Computed values

crystal; space group; theory; result
CRu2ScSi; #63; DFT-r2SCAN; "average Bader charge of Sc 1.75 e; average Bader charge of Ru -0.49 e; average Bader charge of Si 0.43 e; average Bader charge of C -1.21 e"
Cl6Cs3Mo; #163; r2SCAN+U+rVV10; "average Bader charge of Cs 0.88 e; average Bader charge of Mo 1.76 e; average Bader charge of Cl -0.73 e"
Co4ScSn; #216; DFT-r2SCAN; "CIE 1976 lightness 84; CIE 1976 a* coordinate 2; b* (CIELAB color) 5; C* (CIELAB color) 5"
Gd2HfS5; #62; DFT-r2SCAN; "shortest Hf–S distance 2.52 angstrom; shortest Gd–S distance 2.83 angstrom"
Cs2ZnTiSe4; Fddd; r2SCAN+rVV10 shifted to the HSE06 gap; "index of refraction along a at a wavelength of 589 nm 2.40; refractive index n along [010] at λ = 589 nm 2.25; n_c(589 nm) 2.22"
RhPt; C2/m; DFT-r2SCAN; cell volume per atom 14 Å³/atom
Si5Yb3; #189; DFT-r2SCAN; "modulus of rigidity 51.4 GPa; elastic modulus 114 GPa; Poisson's ratio ν 0.11; theoretical density 6.93 g/cm³; K 43.2 GPa; universal anisotropy factor A_U 1.2"
MnPuO4(OH)2; Cm; r2SCAN shifted to the HSE06 gap; "calculated onset–gap separation (E_onset − E_gap) 0.16 eV; absorption threshold for vertical transitions at α = 10 μm⁻¹ 2.64 eV; α_direct at λ = 589 nm 4.2 per μm; limiting efficiency of a 0.5-micrometre-thick solar cell based on the direct absorption spectrum 21.8 %"
Rh2SrZr; #123; DFT-r2SCAN; "absorption cross section per particle volume (C_abs/V) for a small sphere immersed in water, 400 to 700 nm 19 μm²/μm³; absorption cross section per particle volume (C_abs/V) for a small sphere immersed in water, 700 to 1350 nm 6.8 μm²/μm³"
LaPdBN; P4/nmm; DFT-r2SCAN; "wavelength of the reflectance dip 530 nm; reflectance at the dip minimum 22 %"
AgF6KLi; #5; DFT-HSE06; calculated bandgap 2.2 eV
FInO3Se; #11; r2SCAN shifted to the HSE06 gap; "absorption threshold for vertical transitions at α = 1 μm⁻¹ 5.26 eV; calculated onset–gap separation (E_onset − E_gap) 0.80 eV; absorption threshold for vertical transitions at α = 10 μm⁻¹ 5.77 eV; α_direct at λ = 589 nm 0.00 per μm; limiting efficiency of a 0.5-micrometre-thick solar cell based on the direct absorption spectrum 0.0 %"